Simulation summary

crystal, case, theory, remark, result
amorphous In-Ga-Zn oxide (In:Ga:Zn = 2:3:1), "O atom (of a hydroxyl; neighbours Ga at 1.89 Å (which has 4 O), In at 2.14 Å (4 O); H at 0.990 Å; 0.99 Å from the defect) at an O vacancy holding two H (charge +2; as one H on metal and a hydroxyl; the missing O was bonded to 1 In and 2 Ga; nearest metals Ga at 1.8 Å, In at 2.2 Å, Ga at 2.5 Å, Ga at 3.4 Å and Ga at 3.8 Å)", LAK on r²SCAN geometries, such values missed their lab check; a learned potential made the glass, oxygen-17 quadrupolar coupling C_Q 5.81 MHz; ηQ 0.74
amorphous In-Ga-Zn oxide (In:Ga:Zn = 2:1:3), "O atom (bonded to 3 In and 1 Zn; 3.15 Å from the defect) at an O vacancy holding one H (charge +1; as H on metal; the missing O was bonded to 2 In, 1 Ga and 1 Zn; nearest metals Ga at 1.7 Å, In at 2.2 Å, In at 2.5 Å, Zn at 2.5 Å and Ga at 3.2 Å)", HSE06 on r²SCAN geometries, such values missed their lab check; a learned potential made the glass, oxygen-17 quadrupolar coupling C_Q 2.47 MHz
a-InGaO (In:Ga = 3:1), "O atom (neighbours In at 2.02 Å (which has 4 O), In at 2.12 Å (5 O), In at 2.13 Å (6 O); 3.0 Å from the defect) at an O vacancy holding one H (charge +1; as H on metal; the missing O was bonded to 3 In and 1 Ga; nearest metals In at 2.0 Å, In at 2.4 Å, Ga at 2.5 Å, In at 2.6 Å and In at 2.8 Å)", LAK on r²SCAN geometries, such values missed their lab check; a learned potential made the glass; includes a lasting rearrangement of the glass, oxygen-17 quadrupolar coupling C_Q 2.83 MHz; ηQ 0.73
a-GaZnO (Ga:Zn = 1:1), "O atom (bonded to 2 Ga and 2 Zn at 1.86 to 2.11 Å), quenched structure 3, no defects", r²SCAN with semicore states, such values missed their lab check; a learned potential made the glass, oxygen-17 quadrupolar coupling C_Q 2.93 MHz
amorphous In-Ga-Zn oxide (In:Ga:Zn = 4:1:1), "O atom (neighbours In at 2.02 Å (which has 5 O), In at 2.03 Å (6 O), Zn at 2.09 Å (5 O); 3.99 Å from the defect) at an O vacancy (charge +2; the missing O was bonded to 4 In; nearest metals In at 2.0 Å, In at 2.6 Å, In at 2.6 Å, In at 2.7 Å and In at 3.6 Å)", LAK on r²SCAN geometries, "such values missed their lab check; a learned potential made the glass; includes a lasting rearrangement of the glass; the sign means little, as η is near 1", oxygen-17 quadrupolar coupling C_Q 3.50 MHz; ηQ 0.99
a-InZnO (In:Zn = 1:2), "O atom (bonded to 2 In and 1 Zn; 3.64 Å from the defect) at an O vacancy holding one H (charge +1; as H on metal; the missing O was bonded to 1 In and 3 Zn; nearest metals Zn at 1.9 Å, Zn at 2.0 Å, In at 2.3 Å, Zn at 2.6 Å and Zn at 3.4 Å)", LAK on r²SCAN geometries, such values missed their lab check; a learned potential made the glass, oxygen-17 quadrupolar coupling C_Q 4.04 MHz
amorphous In-Zn oxide (In:Zn = 1:1), "O atom (bonded to 4 Zn; 3.60 Å from the defect) at interstitial H (charge -1; as a hydroxyl; nearest metals Zn at 2.5 Å, Zn at 2.5 Å, In at 2.6 Å, In at 2.9 Å and In at 3.1 Å)", HSE06 on r²SCAN geometries, "such values missed their lab check; a learned potential made the glass; it may ionize in a larger cell; metals trap two of the electrons, and in HSE06 such forms are almost never as stable as charge +1; includes a lasting rearrangement of the glass; the sign means little, as η is near 1", oxygen-17 quadrupolar coupling C_Q 1.82 MHz
"amorphous multicomponent oxide with In, Ga and Zn cations in a mole ratio of 1:4:1", "O atom (of a hydroxyl; neighbours Ga at 2.02 Å (which has 5 O), In at 2.17 Å (6 O), Zn at 2.23 Å (4 O); H at 0.969 Å; 0.97 Å from the defect) at interstitial H (charge -1; as a hydroxyl; nearest metals Ga at 2.5 Å, Zn at 2.7 Å, In at 2.7 Å, Ga at 3.0 Å and In at 3.0 Å)", HSE06 on r²SCAN geometries, "such values missed their lab check; a learned potential made the glass; it may ionize in a larger cell; metals trap two of the electrons, and in HSE06 such forms are almost never as stable as charge +1; includes a lasting rearrangement of the glass", oxygen-17 quadrupolar coupling C_Q -6.30 MHz; ηQ 0.27
a-InGaO (In:Ga = 1:2), "O atom (bonded to 2 In and 1 Ga; 3.93 Å from the defect) at interstitial H (charge +1; as a hydroxyl; nearest metals Ga at 2.4 Å, In at 2.6 Å, Ga at 3.1 Å, Ga at 3.2 Å and In at 3.2 Å)", HSE06 on r²SCAN geometries, such values missed their lab check; a learned potential made the glass; includes a lasting rearrangement of the glass, oxygen-17 quadrupolar coupling C_Q 7.03 MHz
amorphous In-Ga-Zn oxide (In:Ga:Zn = 3:2:1), "O atom (bonded to 2 In and 1 Ga; 2.78 Å from the defect) at interstitial H (charge -1; as a hydroxyl; nearest metals Ga at 2.4 Å, In at 2.8 Å, In at 3.0 Å, In at 3.2 Å and Ga at 3.2 Å)", HSE06 on r²SCAN geometries, "such values missed their lab check; a learned potential made the glass; it may ionize in a larger cell; metals trap two of the electrons, and in HSE06 such forms are almost never as stable as charge +1; includes a lasting rearrangement of the glass", oxygen-17 quadrupolar coupling C_Q 5.79 MHz
amorphous In-Ga-Zn oxide (In:Ga:Zn = 1:3:2), "O atom (bonded to 2 In and 1 Ga at 1.87 to 2.23 Å), defect-free, quenched sample 8", LAK on r²SCAN geometries, such values missed their lab check; a learned potential made the glass, oxygen-17 quadrupolar coupling C_Q 5.37 MHz
non-crystalline In2O3, "O atom (bonded to 4 In; 3.16 Å from the defect) at an O vacancy holding one H (charge +1; as H on metal; the missing O was bonded to 4 In; nearest metals In at 1.9 Å, In at 2.2 Å, In at 2.2 Å, In at 2.7 Å and In at 3.4 Å)", r2SCAN, such values missed their lab check; a learned potential made the glass, oxygen-17 quadrupolar coupling C_Q 2.40 MHz; ηQ 0.59
amorphous In-Zn oxide (In:Zn = 2:1), "O atom (bonded to 4 In; 3.68 Å from the defect) at interstitial H (charge +1; as a hydroxyl; nearest metals Zn at 2.3 Å, Zn at 2.4 Å, In at 2.7 Å, Zn at 2.9 Å and In at 2.9 Å)", HSE06 on r²SCAN geometries, such values missed their lab check; a learned potential made the glass, oxygen-17 quadrupolar coupling C_Q 2.78 MHz
amorphous In-Ga oxide (In:Ga = 2:1), "O atom (bonded to 1 In and 2 Ga; 2.58 Å from the defect) at an O vacancy holding one H (charge +1; as H on metal; the missing O was bonded to 2 In and 2 Ga; nearest metals In at 1.9 Å, Ga at 2.0 Å, In at 2.1 Å, Ga at 2.9 Å and Ga at 3.6 Å)", HSE06 on r²SCAN geometries, such values missed their lab check; a learned potential made the glass; includes a lasting rearrangement of the glass, oxygen-17 quadrupolar coupling C_Q 5.54 MHz
a-GaZnO (Ga:Zn = 1:5), "O atom (bonded to 1 Ga and 2 Zn; 2.95 Å from the defect) at an O vacancy holding one H (charge +1; as H on metal; the missing O was bonded to 1 Ga and 2 Zn; nearest metals Zn at 1.7 Å, Zn at 1.8 Å, Ga at 2.9 Å, Zn at 3.0 Å and Zn at 3.5 Å)", HSE06 on r²SCAN geometries, such values missed their lab check; a learned potential made the glass, oxygen-17 quadrupolar coupling C_Q 4.69 MHz
amorphous In-Ga-Zn oxide (In:Ga:Zn = 1:1:2), "O atom (bonded to 3 In at 2.05 to 2.07 Å), defect-free, quenched sample 7", LAK on r²SCAN geometries, such values missed their lab check; a learned potential made the glass, oxygen-17 quadrupolar coupling C_Q 4.51 MHz
a-GaZnO (Ga:Zn = 5:1), "O atom (bonded to 3 Ga; 3.26 Å from the defect) at an O vacancy (charge +2; the missing O was bonded to 2 Ga and 1 Zn; nearest metals Ga at 1.8 Å, Zn at 2.4 Å, Ga at 2.5 Å, Ga at 3.2 Å and Ga at 3.5 Å)", r2SCAN, such values missed their lab check; a learned potential made the glass, oxygen-17 quadrupolar coupling C_Q 5.31 MHz; ηQ 0.40
"amorphous multicomponent oxide with In, Ga and Zn cations in a mole ratio of 1:1:4", "O atom (bonded to 1 In and 3 Zn at 1.94 to 2.16 Å), quenched structure 5, no defects", r²SCAN with semicore states, such values missed their lab check; a learned potential made the glass, oxygen-17 quadrupolar coupling C_Q 1.41 MHz
a-GaZnO (Ga:Zn = 2:1), "O atom (bonded to 2 Ga and 2 Zn; 3.39 Å from the defect) at an O vacancy (charge +2; the missing O was bonded to 2 Ga and 1 Zn; nearest metals Ga at 1.9 Å, Ga at 2.1 Å, Zn at 2.5 Å, Ga at 3.4 Å and Ga at 3.5 Å)", HSE06 on r²SCAN geometries, such values missed their lab check; a learned potential made the glass, oxygen-17 quadrupolar coupling C_Q 1.20 MHz
amorphous In-Ga oxide (In:Ga = 1:5), "O atom (bonded to 3 Ga; 2.84 Å from the defect) (the lower in coupling of 2 such) at an O vacancy with two H 3.9 and 4.1 Å away (charge 0; as two H on metals; the missing O was bonded to 3 Ga; the metals nearest to the vacant site are Ga at 2.1 Å, Ga at 2.1 Å, Ga at 2.8 Å, Ga at 2.9 Å and Ga at 2.9 Å)", HSE06 on r²SCAN geometries, such values missed their lab check; a learned potential made the glass; includes a lasting rearrangement of the glass, oxygen-17 quadrupolar coupling C_Q 5.03 MHz
amorphous In-Ga-Zn oxide (In:Ga:Zn = 3:1:1), "O atom (bonded to 1 In and 3 Ga; 2.58 Å from the defect) at an O vacancy holding one H (charge +1; as H on metal; the missing O was bonded to 1 In and 2 Ga; nearest metals Ga at 1.9 Å, Ga at 2.2 Å, In at 2.8 Å, In at 3.4 Å and In at 3.5 Å)", r2SCAN, such values missed their lab check; a learned potential made the glass, oxygen-17 quadrupolar coupling C_Q 2.14 MHz; ηQ 0.21
a-InZnO (In:Zn = 5:1), "O atom (neighbours Zn at 1.99 Å (which has 4 O), In at 2.09 Å (6 O), In at 2.18 Å (5 O), In at 2.41 Å (6 O); 2.6 Å from the defect) at interstitial H (charge -1; as H on metal; nearest metals In at 1.9 Å, In at 2.0 Å, In at 2.9 Å, In at 3.1 Å and In at 3.3 Å)", r2SCAN, such values missed their lab check; a learned potential made the glass; usually not the lowest form at this charge; includes a lasting rearrangement of the glass, oxygen-17 quadrupolar coupling C_Q -4.35 MHz; ηQ 0.68
"amorphous multicomponent oxide with In, Ga and Zn cations in a mole ratio of 5:1:3", "O atom (bonded to 3 In and 1 Zn; 2.79 Å from the defect) at interstitial H (charge +1; as a hydroxyl; nearest metals Zn at 2.3 Å, Zn at 2.4 Å, Zn at 2.6 Å, In at 2.8 Å and Zn at 3.0 Å)", HSE06 on r²SCAN geometries, such values missed their lab check; a learned potential made the glass, oxygen-17 quadrupolar coupling C_Q 1.90 MHz
a-GaZnO (Ga:Zn = 1:2), "O atom (bonded to 1 Ga and 4 Zn; to 1 Ga and 3 Zn without the defect; 3.38 Å from the defect) at interstitial H (charge +1; as a hydroxyl; nearest metals Ga at 2.5 Å, Zn at 2.5 Å, Zn at 2.8 Å, Ga at 3.0 Å and Zn at 3.3 Å)", r2SCAN, such values missed their lab check; a learned potential made the glass; includes a lasting rearrangement of the glass, oxygen-17 quadrupolar coupling C_Q -1.32 MHz; ηQ 0.87